Calculations on amorphous 35.1Ta2O5-64.9PbO (mol%) with r2SCAN meta-GGA (remark: a learned potential made the glass) yield a static dielectric constant of 21.8.